First-principles data

gaseous SiCl2(py)⁻, doublet, anion of: dichloro(pyridine)silicon
functional: ωB97X-D3(BJ)
center–ligand internuclear distance R(Si–Cl): 2.196 angstrom
Si–N interatomic distance: 1.829 angstrom
Cl-Si-Cl bond angle: 96 degrees
angle between the Si–Cl and Si–N bonds: 97 degrees